DFT results

[r2SCAN+rVV10] LaPSeS3 in I4_1cd: calculated energy gap = 2.56 eV
[r²SCAN] LuOs2Ge2 in I4/mmm: width of the energy window where the principal components of Re ε differ in sign = 0.00 eV, metric chroma (C*) = 2, lightness in CIE L*a*b* colour space = 66, redness (a*) = 0.00, b* value = -1, lowest principal plasma energy = 3.92 eV